Simulation summary

Calculations on Be3CdO4 (space group Amm2) with PBEsol (remark: doubtful: it includes the strain energy of another functional's geometry) yield a formation enthalpy of -2.13 eV per atom.
With SevenNet-l3i5 (machine-learned potential), we obtain for CoPt₂Ni (space group Cm, No. 8) a formation enthalpy of -0.06 eV per atom.
With optB88-vdW, we obtain for tetrataenite (NiFe) (remark: doubtful: it includes the strain energy of another functional's geometry) a formation enthalpy of -0.05 eV per atom.
Calculations on In₃GaO₆ (space group R3̄, No. 148) (R-3 order with 50% unlike pairs) with PBE+D3(BJ) (remark: doubtful: it includes the strain energy of another functional's geometry) yield a formation enthalpy of -1.60 eV per atom.
With PBEsol, we obtain for SrPd₂PAs (space group P4mm, No. 99) a formation enthalpy of -0.81 eV per atom.
With PET-OMat-S (machine-learned potential), we obtain for antiperovskite La₃InN (space group Pm3̄m, No. 221) a formation enthalpy of -0.91 eV per atom.
Calculations on Sr₃CuCrO₆ (space group C2/c, No. 15) with PBE+U yield a formation enthalpy of -2.50 eV per atom.
With PBE+U, we obtain for Sr2Sc2FeO6 (space group P1) a formation enthalpy of -3.00 eV per atom.
With PET-OMat-S (machine-learned potential), we obtain for ZnCdSeTe (space group Pmm2, No. 25) a formation enthalpy of -0.54 eV per atom.
Calculations on In4Te2SeS (space group Cm) with SCAN (remark: doubtful: it includes the strain energy of another functional's geometry) yield a formation enthalpy of -0.53 eV per atom.
With PBEsol, we obtain for ZrTaN₂ (space group P4/mmm, No. 123) a formation enthalpy of -1.51 eV per atom.
Calculations on Mg₃Zn₅S₇Se (space group P3m1, No. 156) with PBEsol yield a formation enthalpy of -1.02 eV per atom.
Calculations on MoCo₂ (space group Fd3̄m, No. 227) with PET-OMat-S (machine-learned potential) yield a formation enthalpy of 0.03 eV per atom.
Calculations on cubic Cu₂S with PBE yield a formation enthalpy of -0.05 eV per atom. Experimentally, Cu2S (α) has a formation enthalpy of -79.5 kJ/mol (298.15 K).
With LAK, we obtain for BaHfTi₂O₇ (space group Imma, No. 74) (remark: doubtful: it includes the strain energy of another functional's geometry) a formation enthalpy of -3.39 eV per atom.
Calculations on ScInO₃ (space group Cc, No. 9) with LDA (remark: doubtful: it includes the strain energy of another functional's geometry) yield a formation enthalpy of -2.77 eV per atom.